First-principles data

formula  symmetry  functional  remark  top zone-centre optical mode [cm^-1]
HfSc$_{3}$Ru$_{6}$Ni$_{2}$  R3m  PET-OMat-S (machine-learned potential)  without LO-TO splitting  307